RbLi2BN2 (I4/mmm), on the lattice of KLi2BN2 by PBEsol => computed smallest direct gap 3.745 eV
Al$_7$P$_4$As$_3$ (No. 160) by PBEsol => computed smallest direct gap 2.188 eV
scandium zinc tin oxide Sc$_2$ZnSnO$_6$ (No. 146) by DD-r2SCANH => computed smallest direct gap 5.873 eV
rubidium sodium indium iodide Rb$_2$NaInI$_4$ (No. 10), (100) biaxial strain, ε = -1.5% by r2SCAN => computed smallest direct gap 3.237 eV